Calculated properties

r2SCAN predicts that Cu4Ni2SiGeO10 (Cm) (+2.25% uniaxial strain along [001]) has a lattice parameter a of 9.407 Å, a unit-cell edge length b of 6.226 Å, a c lattice constant of 8.140 Å, a theoretical density of 5.058 g/cm3, a mean nearest-neighbor separation of 1.797 Å and a distance from nickel to the closest atom in its first coordination shell of 2.018 Å.
rVV10 predicts that CO2-III (at 6 GPa) has a softest optical mode frequency at q = 0 (negative if unstable) of 99.03 cm⁻¹.
PBEsol gives monoclinic MnTiVO4 (Cm) (remark: not the ground state) a d_avg (O site to first-shell neighbours) of 2.083 Å.
GAM predicts that monoclinic CoSe2 (C2/m) has a DOS within ~0.2 eV of EF of 0.418 states/eV per atom.
LDA gives monoclinic InNbS3 (P21/m) a DOS within ~0.2 eV of EF of 0.224 states/eV per atom.
HSE06+D3(BJ) predicts that tetragonal LuOBiS2 (P4/nmm) (on the lattice of CeOBiS2) has a calculated direct band gap of 1.149 eV.
HSE06 gives cubic Co2InGe (Fm-3m) (remark: doubtful: it includes the strain energy of another functional's geometry) an E_form of 0.15 eV/atom.
BLYP predicts that trigonal KMgBiF6 (P312) (at 3 GPa) has a calculated energy band gap of 4.39 eV.
v2-sregTM gives orthorhombic InSb (Pmna) (+3% uniaxial strain along [001], other dimensions held) a DOS within ~0.4 eV of EF of 0.555 states/eV per atom.
DD-r²SCANH predicts that tetragonal CSe2 (P42/mnm) (at 0.5 GPa, started as P42/mnm) has a calculated energy band gap of 4.05 eV.
v2-sregTM gives C3Si7 (Cm) (+2.4% biaxial strain in the (001) plane) a DOS within ~0.2 eV of EF of 0.095 states/eV per atom.
PBEsol predicts that monoclinic ordered AuBSTe0.5Se0.5 (C2) has a compression modulus of 62 GPa.